Computed values

When RbCuTe3 (001) [C2/c] (11.5 Å film) is calculated with DFT (r2SCAN), the calculated E_gap is 0.00 eV. We ran DFT (PBEsol) on Sn3BiTe4 (10-10) [R-3m] (4.0 Å film) (remark: doubtful: the cells may differ in a second way, such as a distortion that only some of them made, so their differences needn't come from the stated change) and found that its density of states within about 0.2 eV of the Fermi energy is 0.422 states/eV per atom. We ran DFT (PBEsol) on a substitutional Zn impurity at the Cu site (ZnCu) in BaNiCu2 [R-3m] (1 in 16) and found that its substitutional energy is -0.35 eV. When Au substituting for Zn (site 2 of 5) in Ca2NiZn7 [C222] (1 in 21) is calculated with PET-OMat-S (machine-learned potential), the substitutional energy is -0.52 eV. When B20 PtAl (001) [P2_13] (4.9 Å film) is calculated with vdW-DF2 (remark: doubtful: it includes the strain energy of another functional's geometry), the surface energy is 0.98 J m⁻². When a neutral Ti vacancy (site 1 of 2) in TaTi3C4 [Cmmm] (32-atom cell) is calculated with r2SCAN+D3(BJ)-ATM+SOC, the density of states within about 0.4 eV of the Fermi energy is 0.236 states/eV per atom. We ran hybrid DFT (HSE06) on Ba2AuCu (11-20) [R3m] (6.8 Å film) and found that its work function is 2.58 eV. When Ga4Al4N7As [Cm] is calculated with DFT-LDA (remark: doubtful: it includes the strain energy of another functional's geometry), the heat of formation is -0.96 eV per atom.